formula	space group	system	theory	Q$_{Bader}$(S), q = 0 [e]
rocksalt PbSe	Fm-3m	S$_{\mathrm{Se}}$	r2SCAN+rVV10	-1.05